Crystal	Symmetry	Functional	Calculated energy band gap [eV]
AsPS4	No. 2	DFT-HSE06	3.1
YSc12Zr5	No. 12	DFT-r2SCAN	0.0